{"formula": "Li₆Br₅Cl", "sg": "C2/m", "xc": "HSE06", "computed direct gap E_g^dir [eV]": 6.30, "bandgap calculated with spin–orbit coupling (SOC) [eV]": 6.12, "computed min. direct gap (incl. SOC) [eV]": 6.12}
{"formula": "Ba3BiSb", "sg": "P21/c", "xc": "HSE06", "computed direct gap E_g^dir [eV]": 0.87, "bandgap calculated with spin–orbit coupling (SOC) [eV]": 0.68, "computed min. direct gap (incl. SOC) [eV]": 0.74}